NaScGe2O6 pyroxene, (0 0 1) slab, 5.3 Å thick; DFT-r2SCAN; VBM depth below vacuum 6.34 eV
Cs2Fe2IBr5 (space group No. 8); DFT-PBEsol; volumetric mass density 4.270 g/cm3; mean NN distance 2.657 Å; a-axis lattice constant 12.42 Å; unit-cell edge length b 9.441 Å; c 6.012 Å; angle β between the conventional lattice vectors a and c 94.07 degrees
PtPbAsO6 (space group No. 149), neutral lithium interstitial (Li_i), 27-atom simulation cell, with respect to the elemental phases; PET-OMat-S (machine-learned potential); defect formation energy -3.48 eV
Hf3NbAl2C2 (space group No. 156), lead incorporated on the aluminum sublattice (Pb_Al) (next to 6 Al, 3 Hf and 3 Nb), 1 out of 8; AM05; density of electronic states g(E) within roughly 0.4 eV on either side of the Fermi level 0.326 states/eV per atom
MnAl5 (space group No. 189), (10-10) slab, 12.1 Å thick; DFT-r2SCAN; mean NN distance 2.563 Å; film thickness (nucleus to nucleus) 10.67 Å; shortest nearest-neighbor distance 2.530 Å
Ti3IrRh2 (space group No. 123), manganese incorporated on the titanium sublattice (Mn_Ti) (next to 4 Ir, 4 Rh and 4 Ti), 1 out of 12; DFT-r2SCAN; a-axis lattice constant 2.941 Å; c 10.21 Å; average nearest-neighbor distance at the 12-coordinate dopant site 2.765 Å; per-atom volume change ΔV/V0 -0.309 %
VNi2Zn (space group P4/mmm), (110) surface, 5.4 Å film; DFT-r2SCAN; work function Φ 4.53 eV
Sr2SiF8 (space group No. 12), (0 0 1) slab, 4.4 Å thick; DFT-HSE06; calculated bandgap energy 8.27 eV